DFT results

an O vacancy with added 2 H near the interface of monoclinic HfO2(001) on amorphous SiO2, 2.5 Å into the monoclinic HfO2 from interface 1; r2SCAN meta-GGA (remark: one site in one model; the same calculation in HSE06 missed its lab check); transition level above valence band of monoclinic HfO2 (+2/0): 2.83 eV; transition level above valence band of monoclinic HfO2 (0/-2): 4.42 eV